Calculated properties

* indium monophosphide (F4̄3m), under a constant hydrostatic pressure of 8 GPa, in shear on (111) along [11-2], other stresses relaxed, stress and strain counted from the hydrostatic state: RPBE shear stress (true) at 1.4% applied shear strain 0.31 GPa, shear stress (true) at 3.5% applied shear strain 0.74 GPa, shear stress (true) at 7% applied shear strain 1.36 GPa, shear stress (true) at 10.5% applied shear strain 1.87 GPa, shear stress (true) at 14% applied shear strain 2.26 GPa, shear stress (true) at 17.5% applied shear strain 2.56 GPa
* loss of one I atom from adsorbed SiH₂I₂ to the surface, forming SiH₂I* and I*, on Si-terminated CoSi₂(111): RPBE//rev-vdW-DF2 E_a,app (from the gas-phase reactant) 0.80 eV
* loss of one H atom from adsorbed CH₂OH to the surface, forming CHOH* and H*, on Al-terminated Al₃Ti(110): RPBE//rev-vdW-DF2 E_a from the adsorbed reactant 1.29 eV
* isolated neutral Ir–Pt diatomic system, lowest electronic state found, spin-unrestricted: scalar-relativistic r2SCAN ⟨S²⟩(R = 0.45 Å) 0.76, ⟨S²⟩(R = 0.5 Å) 0.75, ⟨S²⟩(R = 0.6 Å) 0.75, ⟨S²⟩(R = 0.7 Å) 1.68, ⟨S²⟩(R = 0.8 Å) 3.76, ⟨S²⟩(R = 0.9 Å) 3.76